crystal & symmetry & case & method & net spin on the atom (in its Voronoi cell) [electrons] \\
\hline
3C-SiC & F-43m & interstitial N, 3C polytype, charge 0, spin 1/2, about C2v symmetry, nucleus: Si with 4 C at 1.79 to 1.90 Å, 1.79 Å from the atom with the most spin, mean of 2 alike & r2SCAN on HSE06 geometries & 0.006 \\
β-Si3N4 & P63/m & vacancy of Si, charge 0, spin 1, about Cs symmetry, nucleus: Si with 4 N at 1.73 to 1.74 Å, 4.38 Å from the atom with the most spin, mean of 2 alike & PBEsol on HSE06 geometries & 0.001 \\